Simulation summary

At the DFT-PBE level, ordered Mg0.25Zn0.75O (P3m1) shows a CBM effective mass of 0.20 mₑ. At the DFT (LDA) level, a nanosheet of SnCdSe2 shows a CBM effective mass of 0.29 mₑ. According to mBJ, PbCu2O2 (I4_1/amd) has a CBM effective mass of 0.41 mₑ. According to DFT-PBE, K5AgS3 (P-62m) ((0001) in-plane biaxial strain of +1.5%, no out-of-plane cell relaxation) has a CBM effective mass of 0.31 mₑ.